Calculated properties

With HSE06 (relaxed in HSE06), we obtain for the interstitial O$_{2}$ molecule in InGaZnO$_{4}$ (amorphous) (void-adjacent site where it sits as triplet O$_{2}$ in charge state 0, one O not bonded to any metal, the other bonded to Zn at 2.46 Å) (remark: a learned potential made the glass; not checked against measurements, and a related check on crystals missed; one site in one model) a U_eff of 0.97 eV.